Calculations on AuCu8Ni3Mn4 (space group P4/mmm) with DFT (r2SCAN) yield a site magnetic moment (max.) of 3.80 Bohr magnetons, a saturation magnetization of 0.00 T, a magnitude of the spin polarisation of the Fermi-level density of states of 0.00 % and a ferromagnetic stabilization energy relative to the lowest competing magnetic order of -54 meV per magnetic atom. Calculations on Sn2Sc4Fe4Cu8O21 (space group P1) with r2SCAN+U (remark: the magnetic order is undecided) yield a site magnetic moment (max.) of 4.03 Bohr magnetons, a saturation magnetization of 0.00 T and a ferromagnetic stabilization energy relative to the lowest competing magnetic order of -139 meV per magnetic atom.